Computed values

Compound, Case, Method, Remark, Surface density of contacts between the film's O and the electrode's Ti [per nm²], Shortest O(film)–Ti(electrode) distance [Å], ⟨d⟩ of O(film)–Ti(electrode) contacts [Å], Surface density of contacts between the film's Zr and the electrode's Ti [per nm²], Shortest Zr(film)–Ti(electrode) distance [Å], ⟨d⟩ of Zr(film)–Ti(electrode) contacts [Å]
short-circuited TiN(111)/Pca2_1-Hf0.5Zr0.5O2(001)/TiN(111) heterostructure with each electrode terminated by its Ti plane, "8 cation planes thick, ordered alloy, rock-salt TiN strained to fit the film, abrupt single-domain model, polarization counted from cubic fluorite, with 1/2 O removed for each outermost cation at its top interface, polarized toward the top interface, at the interface that the polarization points away from", r2SCAN+rVV10, not checked against measurements; the film became distorted at an interface, 22.7, 2.07, 2.16, 13.9, 2.90, 3.47